First-principles data

crystal, symmetry, theory, result
triclinic SrGa₂(P₂O₇)₂, #2, r2SCAN, elastic stiffness constant C11 179 GPa; elastic stiffness constant C12 54.5 GPa; elastic stiffness constant C13 51.9 GPa; elastic stiffness constant C22 208 GPa; elastic stiffness constant C23 54.5 GPa; elastic stiffness constant C33 132 GPa
CrFeCoSi, F-43m, r2SCAN, elastic stiffness constant C11 302 GPa; elastic stiffness constant C12 222 GPa; elastic stiffness constant C44 169 GPa
marcasite-type RuTe₂, #58, r2SCAN, elastic stiffness constant C11 184 GPa; elastic stiffness constant C12 58.3 GPa; elastic stiffness constant C13 85.0 GPa; elastic stiffness constant C22 257 GPa; elastic stiffness constant C23 49.0 GPa; elastic stiffness constant C33 209 GPa
rhombohedral Sr₃Bi₂, #148, r²SCAN+rVV10, elastic stiffness constant C11 59.6 GPa; elastic stiffness constant C12 24.1 GPa; elastic stiffness constant C13 15.5 GPa; elastic stiffness constant C33 45.8 GPa; elastic stiffness constant C44 18.5 GPa; elastic stiffness constant C14 0.8 GPa